DFT results

## Zr4CN (Imma)
r2SCAN results
elastic constant (C11): 246 GPa
elastic constant (C12): 48.7 GPa
elastic constant (C13): 127 GPa
elastic constant (C22): 242 GPa
elastic constant (C23): 123 GPa
elastic constant (C33): 166 GPa